Within DFT-PBEsol, the (111) surface of PtGe2 (space group Fm-3m) (10.4 Å film) is found to have a density of electronic states g(E) within roughly 0.2 eV on either side of the Fermi level of 0.401 states/eV per atom.

The (100) surface plane of SrYSe2F (space group P4/nmm) (8.1 Å film) was studied in HSE03, where its calculated smallest direct gap equals 1.428 eV.

A neutral O interstitial defect (O_{i}) in NaRhS2 (space group R-3m) (28-atom cell) was studied in HISS, where its calculated largest eigenvalue gap in the neighborhood of the Fermi level equals 2.855 eV and its calculated energy separation between the highest filled and lowest empty states equals 2.855 eV.

Within DFT-HSE06, the (10-10) surface of Ti2PtAl3 (space group P63/mmc) (13.4 Å film) is found to have a calculated energy gap of 0.00 eV.

Within DFT-PBEsol, a neutral vacant Ni site (Va_{Ni}) in perovskite KNiF3 (space group Pm-3m) (40-atom cell) (remark: doubtful) is found to have a total spin moment per cell of 0.191 μ_B and a maximum site-projected spin moment of 1.494 μ_B.

Ti substituting for Cu in stannite Cu2ZnGeS4 (space group I-42m) (1 in 10) was studied in DFT-r2SCAN, where its lattice parameter along the a axis equals 5.317 Å, its c-axis length equals 10.73 Å, its mean distance between the dopant and its 4 nearest neighbours equals 2.391 Å and its change in cell volume per atom equals 2.361 %.

Within DFT-HSE06, an As atom occupying a Ti lattice site (As_{Ti}) in Ti3Al (space group P63/mmc) (1 in 18) is found to have a calculated energy separation between the highest filled and lowest empty states of 0.000 eV.

Within HISS, the (001) surface plane of RuIr (space group Pmma) (14.1 Å film) is found to have a work function of 5.33 eV.

The (110) surface plane of LiNi2Si (space group Fm-3m) (7.7 Å film) was studied in DFT-PBEsol, where its density of electronic states g(E) within roughly 0.2 eV on either side of the Fermi level equals 0.440 states/eV per atom.

Within DFT-PBEsol, a Ta atom occupying a Nb lattice site (Ta_{Nb}) in Nb2VMo5 (space group I4/mmm) (25% Ta) is found to have a density of electronic states g(E) within roughly 0.4 eV on either side of the Fermi level of 0.626 states/eV per atom.

Within TM, the (001) surface plane of Au3Cu2 (space group Immm) (22.5 Å film) is found to have a calculated energy gap of 0.00 eV.

Within DFT-r2SCAN, the (100) surface plane of Y4SiAs2Se (space group I-4m2) (11.5 Å film) is found to have a ⟨d_NN⟩ of 2.858 Å, a height difference between the highest and lowest nuclei in the film of 8.930 Å and a minimum interatomic distance of 2.794 Å.

Within DFT-HSE06, the (010) surface plane of MgVO3 (space group Cmcm) (10.1 Å film) is found to have a calculated energy gap of 3.72 eV.

Within TM, PtCu (space group I41/amd) (remark: doubtful: it includes the strain energy of another functional's geometry) is found to have a formation energy of -0.08 eV/atom.

Cs2MnF5 (space group P4/mmm) was studied in DFT-PBEsol (remark: not the ground state; doubtful), where its calculated largest eigenvalue gap in the neighborhood of the Fermi level equals 0.559 eV.

Within r2SCAN+SOC, the (100) surface of Zr2Ta3Ge4 (space group P21/c) (13.0 Å film) is found to have a work function of 4.59 eV.

A W atom occupying a Ti lattice site (W_{Ti}) (site 3 of 3) in Ti5Pd (space group Cmmm) (5% W) was studied in HISS, where its density of electronic states g(E) within roughly 0.4 eV on either side of the Fermi level equals 0.588 states/eV per atom.

Within BEEF-vdW, the (100) surface plane of In5GaAs2Sb4 (space group C2) (20.1 Å film) is found to have a work function of 4.72 eV.

Sr2MgAu (space group P4/mmm) was studied in DFT-r2SCAN, where its lattice parameter along the a axis equals 3.849 Å, its c-axis length equals 8.622 Å, its mass per unit volume equals 5.154 g/cm³, its ⟨d_NN⟩ equals 3.385 Å and its minimum interatomic distance equals 3.290 Å.

The (001) surface plane of Au6Sn2Bi (space group C2/c) (7.0 Å film) was studied in DFT-PBEsol, where its work function equals 4.34 eV.

The (110) surface plane of MgZr2Mo (space group P4/mmm) (4.8 Å film) was studied in DFT-PBEsol, where its surface energy σ equals 1.67 J/m2.

Within DFT-HSE06, BaSrPt2Pb6 (space group Amm2) is found to have a calculated energy gap of 0.00 eV.

Within DFT-HSE06, Al5InAs6 (space group P31m) is found to have a mass per unit volume of 4.076 g/cm³, a ⟨d_NN⟩ of 2.471 Å, a lattice parameter along the a axis of 7.025 Å, a c-axis length of 6.666 Å, an In–neighbour distance averaged over the 4 closest atoms of 2.626 Å and an Al–neighbour distance averaged over the 4 closest atoms of 2.464 Å.

Within DFT-HSE06, a neutral vacant Si site (Va_{Si}) (next to 1 Ge and 3 Si) in GeSi2 (space group Pmna) (24-atom cell) (remark: doubtful) is found to have a calculated energy separation between the highest filled and lowest empty states of 0.000 eV.